Within r²SCAN on r²SCAN+rVV10 geometries, Hf-doped 2H-WSe₂ (P63/mmc) with 4.17% of W sites substituted (6.7×10²⁰ cm⁻³) (bulk layered material, ordered neutral dopants, lattice constants fixed at pristine r2SCAN+rVV10 values, SOC neglected) (remark: the same calculation in HSE06 missed its lab check) is found to have a calculated carrier-induced bandgap shift at matched hole density (undoped host, uniform neutralising background) of 0.013 eV. Within r²SCAN+rVV10, the reaction Si2H6(g) → SiH3* + SiH3* (dissociative adsorption) at two top atoms that face each other across a trough (bare Si and bare Si) on otherwise H-covered Si(110) (1.25 nm² cell) is found to have a ZPE contribution to the surface reaction barrier Ea, referenced to the adsorbed reactant of -0.02 eV, a zero-point correction to ETS, with the separated reactants as the zero of energy of -0.02 eV, a ZPE correction to the adsorption energy of the unreacted adsorbed state of 0.01 eV and a change in zero-point energy from the separated reactants to the product of 0.08 eV. Within r²SCAN+rVV10//rev-vdW-DF2, the reaction AlH(Me-amd)* → AlH* + Me-amd* on Al-terminated NiAl(100) (Me-amd: N,N'-dimethylacetamidinate) (remark: the same calculation in rev-vdW-DF2 missed its lab check) is found to have an activation barrier relative to the adsorbed reactant of 0.72 eV. Within ωB97M-V//r²SCAN+rVV10, the reaction O-H* + SiMe3(NMe2) → O-SiMe3* + HNMe2 (first ligand exchange) on amorphous SiO₂ surface bearing 4.1 OH groups per nm² (surface supercell of 1.45 nm²) (remark: r2SCAN+rVV10 missed its lab check on barriers; a barrierless path may exist; a higher saddle may lie on the way; one patch of a glass that a learned potential made; the saddle covers only a later part of the step; the saddle covers only part of the step) is found to have a reverse barrier height with respect to the products in their adsorbed state of 0.86 eV. The complex formed by a substitutional Al impurity at the Si site and a substitutional Cl impurity at the C site in 4H-carborundum (4H polytype, charge -1, spin 1/2, on the hexagonal site of C and the quasi-cubic site of Si, about C1 symmetry, nucleus: Al with 3 C at 1.92 to 1.93 Å and 1 Cl at 2.25 Å, part of the defect, 3.8 Å from the atom with the most spin) was studied in PBEsol on HSE06 geometries (remark: the isotropic part lacks core polarization), where its isotropic hyperfine parameter a for ²⁷Al equals -0.06 MHz and its axial part b of the aluminum-27 hyperfine interaction (A∥ = A_iso + 2b) equals 0.15 MHz. Within PBEsol on HSE06 geometries, the complex formed by a substitutional Si impurity at the Ge site and a vacancy on the Ge sublattice in rutile germanium oxide (P4₂/mnm) (charge -2, spin 1, about C1 symmetry, nucleus: O with 2 Ge at 1.90 to 1.91 Å, with the most spin) is found to have an isotropic hyperfine interaction with the oxygen-17 nucleus of -11.6 MHz, an A_dip(¹⁷O) (A∥ = A_iso + 2A_dip) of -44.9 MHz and a ∫(ρ↑ − ρ↓) dV over the atom's Voronoi cell of 0.604 electrons. An O atom (neighbours In at 2.05 Å (which has 5 O), In at 2.07 Å (5 O), In at 2.09 Å (6 O)) in In₂O₃ in the amorphous state (pristine structure from quench run 6) was studied in r2SCAN (remark: not checked against measurements; a learned potential made the glass), where its initial-state O 1s core-level shift (CLS) from the mean O binding energy in the defect-free film equals -0.49 eV. the reaction cyclo[C(CH2CH3)CH2CH2CHCH]* → EtCpH* + H* on Al/Ru-terminated RuAl(110) (EtCpH: 1-ethylcyclopentadiene) was studied in optB88-vdW//rev-vdW-DF2 (remark: not checked against measurements), where its energy of reaction with all species adsorbed separately equals -0.36 eV.